Calculated properties

According to LAK, Pb7Ga2 (space group P-31m) has a density of states within about 0.4 eV of the Fermi energy of 0.498 states/eV per atom.